tetragonal DyTi2Co2 in I4/mmm, no. 139 was studied in LDA+U, where its magnetization M equals 1.04 μB per atom. Within r2SCAN+rVV10, tetragonal SrNbNO2 in I4cm, no. 108 (-0.5% uniaxial strain along [110]) is found to have a mean atomic volume of 13.2 Å³/atom. Within DFT-PBEsol, rhombohedral GaBiTe2 in R-3m, no. 166 (remark: without LO-TO splitting) is found to have a highest phonon wavenumber at q = 0 (without LO–TO splitting) of 118 cm^-1. Within DFT-PBEsol, cubic ScPtAgIn in F-43m, no. 216 is found to have an electronic DOS in a window of about ±0.2 eV centered on the Fermi energy of 0.503 states/eV per atom, a mean Fermi velocity ⟨v_F⟩ of 5.728 10⁵ m/s, a G_Hill of 35.03 GPa, a Young's modulus (Voigt–Reuss–Hill average) of 96.48 GPa, a C11 of 146.9 GPa and a C12 of 122.7 GPa. tetragonal ordered KBr0.2I0.8 in I4/mmm, no. 139 was studied in PET-MAD-S 1.6 (machine-learned potential), where its enthalpy of formation equals -1.89 eV per atom. Within SevenNet-0 (machine-learned potential), cubic Ga4AsBi3 in P-43m, no. 215 is found to have a mean atomic volume of 30.7 Å³/atom. tetragonal AgCuPS4 in I-4, no. 82 (-1.5% biaxial strain in the (001) plane) was studied in DFT-r2SCAN, where its length of lattice vector a equals 5.840 Å, its lattice parameter c equals 8.808 Å, its theoretical density equals 3.655 g/cc, its ⟨d_NN⟩ equals 2.146 Å, its shortest Ag–neighbor distance in the first coordination shell equals 2.511 Å and its maximum first-shell bond length around silver equals 2.511 Å. Within DFT-PBEsol, tetragonal TaRhCoZn in I-4m2, no. 119 is found to have a calculated energy band gap of 0.00 eV. trigonal SrCr2Sb2 in P-3m1, no. 164 was studied in PET-OMat-S (machine-learned potential) (remark: without LO-TO splitting), where its highest phonon wavenumber at q = 0 (without LO–TO splitting) equals 182 cm^-1. Within DFT-r2SCAN, Fr2PdPtO4 in Amm2 is found to have a theoretical density of 6.563 g/cc, a ⟨d_NN⟩ of 2.236 Å, a length of lattice vector a of 5.996 Å, a unit cell dimension b of 5.493 Å, a lattice parameter c of 12.47 Å and an average distance between Pt and its 4 nearest neighbours of 1.960 Å. Al4SiGe3P4 in Cm was studied in DFT-HSE06, where its calculated energy band gap equals 1.29 eV. orthorhombic S in C222_1, no. 20 (+1.5% biaxial strain in the (001) plane) was studied in GLLB-SC, where its calculated energy band gap equals 3.18 eV. As measured, unstrained S (Fddd) has a band gap of 2.65 eV (direct). Within DFT-r2SCAN, tetragonal Hg2GeSiAs4 in I-4, no. 82 is found to have a minimum optical phonon frequency ω_min at the Γ point (imaginary modes negative) of 25.88 cm^-1. Within vdW-DF2, rhombohedral YFe2Zn in R3m, no. 160 is found to have an electronic DOS in a window of about ±0.2 eV centered on the Fermi energy of 0.660 states/eV per atom, a mean Fermi velocity ⟨v_F⟩ of 2.368 10⁵ m/s, a near-E_F spin polarization of -17.60 % and a maximum site-projected spin moment of 1.489 μB. Within PET-OMAD-S (machine-learned potential), rhombohedral MoSiC2 in R3m, no. 160 is found to have a C44 of 66.05 GPa, a Poisson's ratio (Voigt–Reuss–Hill average) of 0.326, a longitudinal wave speed c_L in a polycrystal of 7.813 km s⁻¹, a polycrystalline shear wave velocity of 3.968 km s⁻¹ and a Debye temperature (elastic) of 587.8 K. Within DFT-r2SCAN, TiPtSi in F-43m is found to have a length of lattice vector a of 5.870 Å, a theoretical density of 8.900 g/cc, a ⟨d_NN⟩ of 2.542 Å, a shortest Ti–neighbor distance in the first coordination shell of 2.542 Å and a maximum first-shell bond length around titanium of 2.542 Å. Within DFT-r2SCAN, tetragonal CsRbTeF4Br2 in I-4m2, no. 119 is found to have a theoretical density of 3.617 g/cc, a ⟨d_NN⟩ of 2.409 Å, a length of lattice vector a of 7.513 Å, a lattice parameter c of 9.465 Å, an average distance between Rb and its 4 nearest neighbours of 2.848 Å and an average distance between Cs and its 4 nearest neighbours of 2.974 Å. orthorhombic Hg4SSe2Te in Pmm2, no. 25 was studied in DFT-PBEsol, where its G_Hill equals 13.42 GPa, its Young's modulus (Voigt–Reuss–Hill average) equals 36.99 GPa, its Poisson's ratio (Voigt–Reuss–Hill average) equals 0.378, its longitudinal wave speed c_L in a polycrystal equals 2.936 km s⁻¹, its polycrystalline shear wave velocity equals 1.300 km s⁻¹ and its Debye temperature (elastic) equals 141.7 K. elpasolite Cs2NaScBr6 was studied in r2SCAN+D3(BJ)-ATM (remark: without LO-TO splitting), where its highest phonon wavenumber at q = 0 (without LO–TO splitting) equals 245 cm^-1. Within DFT-PBEsol, tetragonal Sc3Ni2Zn in P4/mmm, no. 123 (+2.4% biaxial strain in the (100) plane) (remark: without LO-TO splitting) is found to have a highest phonon wavenumber at q = 0 (without LO–TO splitting) of 261 cm^-1. monoclinic Mo3S2SeTe3 in Cm, no. 8 (at 6 GPa) was studied in r2SCAN+D3(BJ) (remark: without LO-TO splitting), where its highest phonon wavenumber at q = 0 (without LO–TO splitting) equals 421 cm^-1. Within DFT-PBEsol, orthorhombic Ta4WMoRu2 in Amm2, no. 38 is found to have an electronic DOS in a window of about ±0.2 eV centered on the Fermi energy of 0.335 states/eV per atom, a G_Hill of 123.0 GPa, a Young's modulus (Voigt–Reuss–Hill average) of 320.0 GPa, a Poisson's ratio (Voigt–Reuss–Hill average) of 0.301, a longitudinal wave speed c_L in a polycrystal of 5.242 km s⁻¹ and a polycrystalline shear wave velocity of 2.797 km s⁻¹. monoclinic K2NaH2F in Cm, no. 8 (+2.4% biaxial strain in the (001) plane) was studied in DFT-HSE06, where its calculated energy band gap equals 4.25 eV. Within PET-MAD-S 1.6 (machine-learned potential), tetragonal TaTiZnGa in I-4m2, no. 119 is found to have a minimum optical phonon frequency ω_min at the Γ point (imaginary modes negative) of 136.6 cm^-1.